Simulation summary

With hybrid DFT (HSE06), we obtain for CdZn3SeTe3 (space group Cm) a lattice constant a of 7.522 Å, a lattice constant b of 4.346 Å, a lattice constant c of 14.39 Å, a density of 5.523 g/cm³, a mean distance to the nearest neighbour of 2.610 Å and a mean distance from Se to its 4 nearest neighbours of 2.614 Å.
With DFT (r2SCAN), we obtain for antimony at the arsenic position (Sb_As) (9-fold site) in hexagonal SrRh6As4 (space group P-6m2) (1 in 12) a lattice constant a of 7.282 Å, a lattice constant c of 3.852 Å, a mean distance from the doped site to its 9 nearest neighbours of 2.617 Å and a change in volume per atom of 1.522 %.
With DFT (r2SCAN), we obtain for SnGe3Si6 (space group I-4m2) a lattice constant a of 3.969 Å and a lattice constant c of 28.12 Å.
With DFT (r2SCAN), we obtain for triclinic BaNi3Ga2 (space group P-1) a lattice constant a of 4.217 Å, a lattice constant b of 7.611 Å, a lattice constant c of 7.921 Å, a density of 6.752 g/cm³, a mean distance to the nearest neighbour of 2.495 Å and a shortest distance between two atoms of 2.341 Å.
With hybrid DFT (HSE06), we obtain for germanium at the nitrogen position (Ge_N) (site 1 of 2) in alpha-strontium carbodiimide (space group Pnma) (1 in 16) a lattice constant a of 12.99 Å, a lattice constant b of 3.995 Å, a lattice constant c of 5.425 Å, a mean distance from the doped site to its nearest neighbour of 1.851 Å and a change in volume per atom of 4.913 %.
Calculations on tetragonal Ca2NbNi3As4 (space group P-4m2) with DFT (r2SCAN) yield a lattice constant a of 4.129 Å and a lattice constant c of 10.11 Å.
With DFT (r2SCAN), we obtain for monoclinic Ni5As (space group C2/m) a lattice constant a of 5.038 Å, a lattice constant b of 6.959 Å and a lattice constant c of 7.575 Å.
With hybrid DFT (HSE06), we obtain for BaCa3Ge2 (space group Pmc21) a lattice constant a of 4.982 Å, a lattice constant b of 9.161 Å, a lattice constant c of 8.196 Å, a density of 3.577 g/cm³, a mean distance to the nearest neighbour of 3.103 Å and a shortest distance between two atoms of 2.993 Å.
With DFT-PBEsol, we obtain for zirconium at the uranium position (Zr_U) in orthorhombic UNi2Al3 (space group Cmmm) (1 in 6) a lattice constant a of 5.119 Å, a lattice constant b of 8.866 Å, a lattice constant c of 3.975 Å, a mean distance from the doped site to its 18 nearest neighbours of 3.138 Å and a change in volume per atom of -0.655 %.
With DFT-PBEsol, we obtain for tellurium at the selenium position (Te_Se) (next to 1 Nb and 2 Se) in a sheet of NbSe5 (1 in 30) a lattice constant a of 3.467 Å, a lattice constant b of 12.54 Å, a height between the outermost atoms of 4.782 Å, a mean distance from the doped site to its 3 nearest neighbours of 2.721 Å and a change in area per atom of 1.074 %.
Calculations on tin at the bismuth position (Sn_Bi) in monoclinic KBiO2 (space group C2/c) (1 in 8) with DFT (r2SCAN) yield a lattice constant a of 7.863 Å, a lattice constant b of 7.974 Å, a lattice constant c of 5.941 Å, a mean distance from the doped site to its 4 nearest neighbours of 2.101 Å and a change in volume per atom of -0.190 %.
With DFT (r2SCAN), we obtain for zinc at the aluminum position (Zn_Al) in hexagonal YCu2Al3 (space group P6/mmm) (1 in 18) a lattice constant a of 5.304 Å, a lattice constant c of 4.034 Å, a mean distance from the doped site to its 8 nearest neighbours of 2.574 Å and a change in volume per atom of -0.316 %.
Calculations on tetragonal Mg4Pd5Au (space group P4/mmm) with DFT (r2SCAN) yield a lattice constant a of 3.222 Å, a lattice constant c of 15.22 Å, a density of 8.682 g/cm³, a mean distance to the nearest neighbour of 2.717 Å and a shortest distance between two atoms of 2.679 Å.
Calculations on barium at the potassium position (Ba_K) (site 2 of 2) in rhombohedral K2SrSnCl6 (space group R3) (1 in 6) with DFT-PBEsol yield a lattice constant a of 7.718 Å, a lattice constant c of 18.64 Å, a mean distance from the doped site to its 6 nearest neighbours of 3.046 Å and a change in volume per atom of 1.329 %.
Calculations on In substituting for Pd (site 2 of 3) in Sr2CaPd4Sb3 (space group C222) (1 in 12) with DFT (r2SCAN) yield a lattice constant a of 6.477 Å, a lattice constant b of 6.483 Å, a lattice constant c of 11.56 Å, a mean distance from the doped site to its 4 nearest neighbours of 2.866 Å and a change in volume per atom of 1.455 %.
Calculations on germanium at the indium position (Ge_In) in monoclinic Li2In2STe3 (space group C2) (1 in 8) with DFT (r2SCAN) yield a lattice constant a of 13.62 Å, a lattice constant b of 6.364 Å, a lattice constant c of 6.212 Å, a mean distance from the doped site to its 4 nearest neighbours of 2.676 Å and a change in volume per atom of -0.641 %.